Q: What does DFT-PBEsol give for Cs2LiCoF6 (P-3m1, no. 164)?
A: The calculated density is 4.474 g/cc, the average nearest-neighbor distance is 2.169 Å, the cell parameter a is 6.175 Å, the c is 5.010 Å and the ⟨d⟩ from the Co site to its 6 NNs is 1.923 Å.

Q: What does DFT-HSE06 give for Rb3KCu2As2 (Pm)?
A: The calculated density is 3.860 g/cc, the average nearest-neighbor distance is 2.926 Å, the cell parameter a is 6.367 Å, the b-axis lattice constant is 6.124 Å, the c is 6.622 Å and the lattice parameter β (conventional cell) is 107.5 deg.

Task: estimate the DFT-r2SCAN result for Sn2Se3 (R-3, no. 148).
Answer: calculated density 5.464 g/cc, average nearest-neighbor distance 2.783 Å, cell parameter a 6.858 Å, c 21.24 Å and ⟨d⟩ from the Sn site to its 6 NNs 2.842 Å

Q: What does DFT-r2SCAN give for Mg4Rh2CoAu (R-3m, no. 166)?
A: The calculated density is 7.644 g/cc, the average nearest-neighbor distance is 2.665 Å, the cell parameter a is 4.404 Å, the c is 21.68 Å and the ⟨d⟩ from the Co site to its 8 NNs is 2.670 Å.